Calculated properties

At the r2SCAN+U level, the cobalt gallium fluoride CoGa₂F₉ [C2/m, no. 12] shows a hole effective mass along b of 3.1 mₑ. According to DFT (r2SCAN), W₂SiP [P4mm, no. 99] has a bulk elastic modulus of 249 GPa.